Simulation summary

O5 Ta2(010) in Cmmm, no. 65, 13.1 Å thin film by HSE06@PBE -> theoretical E_gap 2.79 eV; vs experimental value: bulk O5 Ta2 (phase not stated): band gap 4.2 eV (300 K)
cubic SrHfO3 in Pm-3m, no. 221, vanadium atom occupying a hafnium lattice site, 1/8 substitution by GGA-PBEsol -> net spin magnetisation per cell 1 μB, maximum site-projected spin moment 0.895 μB
Mg1 O1(110) in F-43m, no. 216, 11.2 Å thin film by r2SCAN+rVV10 -> electron affinity 2.25 eV; vs experimental value: Mg1 O1 (Fm-3m): electron affinity 1 eV
P1 Sn1(100) in I4mm, no. 107, 11.6 Å thin film by optB86b-vdW (remark: doubtful) -> average DOS within approximately ±0.2 eV of the Fermi level 0.306 states/eV per atom
Ag10P2S8ICl3 in Cm by GGA-PBE -> crystallographic density D_x 4.954 g/cm^3, mean nearest-neighbor separation 2.365 Å, unit-cell parameter a 12.96 Å, cell length b 15.00 Å, unit-cell edge length c 6.477 Å, interaxial angle β in the conventional cell 119.8 °
IrSbS in Pmn21, (100) surface, 3.8 Å film by GGA-PBE -> γ_surf 0.79 J m⁻²
Ag2CuSn in Pmn21, (100) surface, 6.9 Å film by PET-OMat-S (machine-learned potential) -> γ_surf 0.64 J m⁻²
Bi1 Na1 Te2(11-20) in R-3m, no. 166, 4.5 Å thin film by AM05 -> ionisation energy 4.79 eV
tetradymite-type Sb2SeTe2, nanosheet, layer count 2 by HSE -> ionisation energy 4.92 eV
S2 Sn1(110) in Pa-3, no. 205, 6.8 Å thin film by optB88-vdW (remark: doubtful: the cells may differ in a second way, such as a distortion that only some of them made, so their differences needn't come from the stated change) -> theoretical E_gap 0.00 eV; vs experimental value: bulk S2 Sn1 (2H, P-3m1): band gap 2.2 eV (indirect)
Nb1 Pb1 S2 in P6_3/mmc, no. 194, selenium atom occupying a sulfur lattice site, dopant: Se, 25% by r²SCAN (remark: doubtful) -> average DOS within approximately ±0.4 eV of the Fermi level 0.333 states/eV per atom
rutile-type CrO2(100), 6.6 Å thin film by LDA (remark: doubtful: it includes the strain energy of another functional's geometry) -> γ_surf 1.54 J m⁻²
Al2 Ga1 In1 N4 in P1, no. 1 by GGA-PBE -> cell volume per atom 12.2 Å³ per atom
rutile GeO2 in P42/mnm by LDA -> theoretical largest energy gap near the Fermi level 1.472 eV, theoretical gap between the highest occupied and lowest unoccupied levels 1.472 eV; vs experimental value: band gap 4.68 eV (rutile)
N4 Si3, thin film exposing the (0001) face, film thickness ~7 Å by GGA-PBEsol -> ionisation energy 5.82 eV
2H-WSSe in P63mc, sheet, 3 layers by r²SCAN (remark: doubtful) -> electron affinity 5.48 eV
rock-salt YP in Fm-3m, La substituting for Y, 1 in 16 by r²SCAN -> unit-cell parameter a 5.709 Å, mean dopant-site bond length (CN = 6) 2.915 Å, relative change in volume per atom 1.399 %
S3 Se3 Th2 in Pm, no. 6 by mBJ -> orientationally averaged effective hole mass (harmonic average) 1.419 m₀
Cd1 Mg3 O4(010) in C2/m, no. 12, 7.7 Å thin film by GGA-PBE -> theoretical direct gap E_g,dir 0.833 eV
Cu5 Ni1(100) in C2/m, no. 12, 12.2 Å thin film by r²SCAN -> average DOS within approximately ±0.2 eV of the Fermi level 0.456 states/eV per atom
InBNP in R3m, (11-20) surface, 5.1 Å film by GGA-PBEsol (remark: doubtful: it includes the strain energy of another functional's geometry) -> γ_surf 1.19 J m⁻²
Pt2ZnAg in P4/mmm by LDA -> average DOS within approximately ±0.4 eV of the Fermi level 0.478 states/eV per atom
Na2ZnGeO4 in C2/m, (010) surface, 4.5 Å film by HSE06@PBE -> theoretical direct gap E_g,dir 2.548 eV
Ga3 In2 Sb5 in R3m, no. 160, neutral antisite gallium on the antimony sublattice (site 1 of 5), 30-atom supercell, referenced to the pure elements by GGA-PBEsol -> energy of formation 1.02 eV